DFT results

According to mBJ, monoclinic Sn4Se5S3 (Cm, no. 8) (remark: doubtful) has an orientationally averaged effective hole mass (harmonic average) of 0.877 m_e.
According to rev-vdW-DF2, an ultrathin sheet of orthorhombic In2TeSe (Pmn2_1, no. 31) (thickness of 2 layers) has an orientationally averaged effective hole mass (harmonic average) of 1.617 m_e.
At the LDA+U level, tetragonal LuAsO4 (lutetium orthoarsenate) (I4_1/amd, no. 141) (remark: doubtful) shows an orientationally averaged effective hole mass (harmonic average) of 3.372 m_e.
According to LAK, monoclinic Sn2SSe3 (P2_1/m, no. 11) has an orientationally averaged effective hole mass (harmonic average) of 0.472 m_e.
According to DFT (PBEsol), tetragonal TiZrHfSiO8 (I-4m2, no. 119) has an orientationally averaged effective hole mass (harmonic average) of 4.885 m_e.
According to PBE+D3(BJ), monoclinic In6Te4SeS (Cm, no. 8) has an orientationally averaged effective hole mass (harmonic average) of 0.253 m_e and an excess enthalpy over a mechanical mixture of Cm In6Se5S and Cm In6Te5S of 6.092 meV/atom.
At the DFT (PBE) level, Si2AsP3O14 (P1) shows an orientationally averaged effective hole mass (harmonic average) of 2.486 m_e.
According to mBJ, tetragonal ScGe2NbO8 (I-4m2, no. 119) has an orientationally averaged effective hole mass (harmonic average) of 3.238 m_e.
At the DFT (PBEsol) level, monoclinic Ga2InAl5N8 (Cm, no. 8) shows an orientationally averaged effective hole mass (harmonic average) of 0.602 m_e and an excess enthalpy over a mechanical mixture of Pm In3GaN4 and Pm Al3GaN4 of 24.62 meV/atom.
According to rSCAN, orthorhombic Al2PAs (Pmn2_1, no. 31) (remark: doubtful) has an orientationally averaged effective hole mass (harmonic average) of 0.454 m_e.
At the DFT (r2SCAN) level, monoclinic SnGeTeSe (Cm, no. 8) shows an orientationally averaged effective hole mass (harmonic average) of 0.295 m_e and an excess enthalpy over a mechanical mixture of Cm SnGeTe2 and Cm SnGeSe2 of 11.76 meV/atom.
According to DFT (r2SCAN), Tl3SiF7 (P4/mbm) (remark: doubtful) has an orientationally averaged effective hole mass (harmonic average) of 1.208 m_e.
According to DFT (PBE), triclinic Al3Ga2InAs4P2 (P1, no. 1) has an orientationally averaged effective hole mass (harmonic average) of 0.193 m_e.
According to DFT (PBE), monoclinic BiAu2Ag2K8Sb3 (Cm, no. 8) has an orientationally averaged effective hole mass (harmonic average) of 1.215 m_e and an excess enthalpy over a mechanical mixture of C2/m K4AgAuSb2 and C2/m K4AgAuBi2 of 0.638 meV/atom.
At the PBE+D3(BJ) level, an ultrathin sheet of orthorhombic Sb2Se3 (diantimony triselenide) (Pnma, no. 62) (1-layer-thick film) (remark: doubtful) shows an orientationally averaged effective hole mass (harmonic average) of 0.542 m_e.
According to PBE+D3(BJ), an ultrathin sheet of monoclinic BiSbSe2Te (C2/m, no. 12) (thickness of 2 layers) has an orientationally averaged effective hole mass (harmonic average) of 0.318 m_e.
At the rev-vdW-DF2 level, rhombohedral GeSb2Se2Te2 (R3m, no. 160) (remark: doubtful: the gap is so narrow that the bands may be inverted) shows an orientationally averaged effective hole mass (harmonic average) of 0.222 m_e.
According to r2SCAN+D4, an ultrathin sheet of rhombohedral BiSbTe3 (R-3m, no. 166) (thickness of 3 layers) has an orientationally averaged effective hole mass (harmonic average) of 1.182 m_e.
At the GFN1-xTB (tight binding) level, trigonal B6N3AsP2 (P31m, no. 157) shows an orientationally averaged effective hole mass (harmonic average) of 0.343 m_e, a modulus of rigidity (Hill average) of 157.3 GPa, a Young's modulus E in the Hill approximation of 378.0 GPa, a Γ-point frequency of the computational cell's topmost phonon branch of 956.4 cm^-1 and an excess enthalpy over a mechanical mixture of P3m1 B2NP and P3m1 B2NAs of 15.74 meV/atom.
At the GLLB-SC level, monoclinic BaSeS (Cc, no. 9) (remark: doubtful) shows an orientationally averaged effective hole mass (harmonic average) of 1.488 m_e.
According to PBE+U, monoclinic FeMnS2O8 (C2/m, no. 12) (remark: doubtful) has an orientationally averaged effective hole mass (harmonic average) of 7.339 m_e.
At the revPBE+D3(BJ) level, Li4Ag4S3O (Imm2) shows an orientationally averaged effective hole mass (harmonic average) of 1.265 m_e.
At the DFT (PBE) level, BiSbCr2O6 (R3) (remark: doubtful: the gap is so narrow that the bands may be inverted) shows an orientationally averaged effective hole mass (harmonic average) of 0.560 m_e.
According to optB88-vdW, orthorhombic Cd3F2BrCl3 (Fmm2, no. 42) (remark: doubtful) has an orientationally averaged effective hole mass (harmonic average) of 1.901 m_e.
At the DFT (PBEsol) level, monoclinic Al10As2Sb3P5 (Pm, no. 6) shows an orientationally averaged effective hole mass (harmonic average) of 0.289 m_e and an excess enthalpy over a mechanical mixture of R3m Al5AsSb4 and R3m Al5AsP4 of 37.41 meV/atom.
According to DFT (r2SCAN), an ultrathin sheet of Pb5Ge3Se8 has an orientationally averaged effective hole mass (harmonic average) of 0.304 m_e.
At the PBE+D3(BJ) level, HfZrS4 (P2/m) shows an orientationally averaged effective hole mass (harmonic average) of 0.639 m_e.
At the GLLB-SC level, CaCdZn2Br8 (P-1) (remark: doubtful) shows an orientationally averaged effective hole mass (harmonic average) of 2.046 m_e.
According to DFT (LDA), monoclinic GeP (germanium monophosphide) (C2/m, no. 12) has an orientationally averaged effective hole mass (harmonic average) of 0.168 m_e.
At the rev-vdW-DF2 level, rhombohedral GeSb2SeTe3 (R3m, no. 160) (remark: doubtful: the gap is so narrow that the bands may be inverted) shows an orientationally averaged effective hole mass (harmonic average) of 0.104 m_e.
At the DFT (PBE) level, Rb2FCl (P4/mbm) (remark: doubtful) shows an orientationally averaged effective hole mass (harmonic average) of 1.490 m_e.
According to r2SCAN+rVV10, monoclinic SnGeBi4Te8 (C2/m, no. 12) (remark: doubtful) has an orientationally averaged effective hole mass (harmonic average) of 0.376 m_e.